In the lab, ZrSiO4 (body-centred tetragonal, I41/amd) shows a band gap of 6.5 eV (approximate). At the PW91 level, zirconium silicate (ZrSiO₄) (space group No. 65) shows a computed bandgap energy of 1.5 eV. According to PBEsol+U, magnesium sulfate (MgSO₄) (space group No. 63) has a computed bandgap energy of 5.4 eV. According to PBEsol, ScRh₃C (space group No. 221) (on the lattice of ErRh3C) has a computed bandgap energy of 0.0 eV. At the GW (G0W0@PBE) level, TlInClBr (space group P4mm) (remark: doubtful: the step to a band edge, which was taken from another method's bands, may not hold here) shows a computed bandgap energy of 2.8 eV.